Task: estimate the PBEsol result for a neutral vacant Zr site (VZr) in hexagonal HfZrN₂ [P6̄m2, hexagonal] (48-atom simulation cell, with respect to the elemental phases).
Answer: ΔE_f 4.39 eV

Q: What does PBEsol give for tetragonal Sc₅SnBi₄ [I4/m, tetragonal]?
A: The density of electronic states g(E) within roughly 0.2 eV on either side of the Fermi level is 0.319 states/eV per atom.

Q: What does r2SCAN give for the (110) surface of HfNb2Mo [P4/mmm] (4.6 Å film)?
A: The density of electronic states g(E) within roughly 0.2 eV on either side of the Fermi level is 1.212 states/eV per atom.

Q: What does r2SCAN give for a (101) slab of Ti₄PtZn (ca. 9 Å thick, outermost titanium exchanged for manganese) (remark: doubtful)?
A: The density of electronic states g(E) within roughly 0.2 eV on either side of the Fermi level is 0.683 states/eV per atom, the DOS spin polarization near E_F is 9.38 % and the maximum site-projected spin moment is 4.166 μB.

Q: What does r²SCAN+rVV10 give for Zn-site Mn (MnZn) in cubic Cu₆ZnO₈ [Fm3̄m, cubic] (1 of 4 replaced)?
A: The DOS spin polarization near E_F is 0.68 % and the maximum site-projected spin moment is 3.869 μB.

Task: estimate the PBEsol result for hexagonal IrCo₂Ni [P6̄m2, hexagonal].
Answer: incompressibility 256 GPa

Task: estimate the r2SCAN result for the cubic Pd₃In(311) surface [Pm3̄m, cubic] (6.0 Å thick film).
Answer: density of electronic states g(E) within roughly 0.2 eV on either side of the Fermi level 0.565 states/eV per atom

Task: estimate the r2SCAN result for rutile WO2 [P42/mnm].
Answer: density of electronic states g(E) within roughly 0.4 eV on either side of the Fermi level 0.297 states/eV per atom

Q: What does r²SCAN+SOC give for Al-site Hg (HgAl) (4-fold site) in orthorhombic BaPt₂Al₂ [Cmme, orthorhombic] (1 of 12 replaced)?
A: The density of electronic states g(E) within roughly 0.4 eV on either side of the Fermi level is 0.502 states/eV per atom.

Task: estimate the r2SCAN result for the hexagonal V₃Zn₃Al(0001) surface [P6₃/m, hexagonal] (10.9 Å thick film).
Answer: specific surface energy 1.79 J/m^2

Q: What does r²SCAN+SOC give for rhombohedral LaYS₂ [R3̄m, rhombohedral] (remark: doubtful: it includes the strain energy of another functional's geometry)?
A: The formation enthalpy is -2.39 eV/atom.

Q: What does HSE06 give for the cubic ScAuZnIn(110) surface [F4̄3m, cubic] (4.7 Å thick film)?
A: The WF is 4.08 eV.

Q: What does r²SCAN+SOC give for Nb-site Cd (CdNb) in A15 Nb₃Ir (1 of 24 replaced) (remark: doubtful)?
A: The substitution energy is 1.54 eV.

Task: estimate the r2SCAN result for Ca2Ti2S3O3 [Fmm2] (remark: doubtful: the cell and its end members may not have kept one structure).
Answer: CaTiO₃–CaTiS₃ mixing energy (I4/mcm endmembers as reference) 26.36 meV per atom

Q: What does PBEsol give for rhombohedral Sc₄Rh₂CuZn [R3̄m, rhombohedral]?
A: The mean atomic volume is 16.7 Å³/atom.

Task: estimate the r2SCAN result for orthorhombic TaRuCu₂Pt₂ [Imm2, orthorhombic].
Answer: formation enthalpy -0.13 eV/atom

Task: estimate the mTASK result for a nanosheet of WMo₂Se₃Te₃ (remark: doubtful).
Answer: ionization energy 4.67 eV

Q: What does PBEsol give for Zn4Cu3Ag [R-3m]?
A: The density of electronic states g(E) within roughly 0.4 eV on either side of the Fermi level is 0.270 states/eV per atom, the highest zone-center phonon frequency of the computed cell is 238.0 1/cm and the ZnAg–ZnCu mixing energy (Fd3̄m endmembers as reference) is 24.65 meV per atom.

Task: estimate the mBEEF result for the trigonal BeCdZnTe₃(112̄0) surface [P3m1, trigonal] (4.3 Å thick film).
Answer: calculated minimum direct energy gap 2.774 eV

Task: estimate the TM result for the monoclinic LuYO₄(010) surface [Cm, monoclinic] (9.1 Å thick film) (remark: doubtful: the run may have ended in a false, metastable or unconverged electronic or spin state).
Answer: electron affinity (EA) 2.38 eV

Q: What does HSE06 give for rhombohedral Sc₈Ge₃BiTe₄ [R3̄m, rhombohedral]?
A: The density of electronic states g(E) within roughly 0.4 eV on either side of the Fermi level is 0.194 states/eV per atom.

Task: estimate the HSE06 result for the monoclinic Pd₃Se₄(001) surface [C2/m, monoclinic] (11.1 Å thick film).
Answer: WF 5.49 eV

Q: What does HSE06 give for Y3ScAl4O12 [Pm]?
A: The formation enthalpy is -3.46 eV/atom.

Task: estimate the DD-PBE0 result for a neutral vacant Sc site (VSc) in rhombohedral ScGaN₂ [R3̄m, rhombohedral] (28 atoms/cell) (remark: doubtful: the moment doesn't fit the electron count, so bands are partly filled on this k-mesh).
Answer: calculated widest band gap in the vicinity of the Fermi level 1.884 eV, calculated electronic gap between occupied and empty levels 0.000 eV, net spin magnetisation per cell 2.5 μB and maximum site-projected spin moment 0.232 μB